formula; system; method; number of surviving Hf vacancies; number of surviving O vacancies; total number of atoms left in interstitial, off-lattice or antisite positions; number of replacement atoms (excluding antisites); distance between the initial and final positions of the primary knock-on atom (PKA) [Å]
HfO2; recoiling O atom, monoclinic baddeleyite structure, axes a < b < c, β = 99°, bonded to 3 Hf, 192-atom cell at 0 K, kicked about 3° off the line of one of its bonds, towards that neighbour, 3° from pointing at a bonded neighbour, 68° from the c axis, on a line that passes 0.1 Å from the Hf atom 2.0 Å ahead, one trajectory after a recoil of 35.7 eV; r2SCAN molecular dynamics; 0.00; 1; 2; 1; 0.2